Simulation summary

We ran ωB97M-V//r²SCAN+rVV10 with a CCSD(T) cluster correction on the reaction O-Sb(OEt)2* + H → O-Sb(OEt)* + EtOH (ligand's removal by a hydrogen atom; following O-H* + Sb(OEt)3 → O-Sb(OEt)2* + EtOH; the grafted Sb is bonded to one O of the surface) on hydroxylated (101) surface of α-cristobalite SiO<sub>2</sub>, 4.9 OH nm⁻², all single silanols (1.63 nm² cell) (remark: not checked against measurements; a lower path may exist) and found that its ΔE‡ (from the adsorbed state) is 0.71 eV, its ΔE<sub>TS</sub> with reactants at infinite separation as reference is 0.71 eV, its energy barrier of the reverse surface reaction, from adsorbed products is 2.28 eV and its overall reaction barrier, maximum energy rise from any state to a subsequent state, including product desorption is 0.82 eV.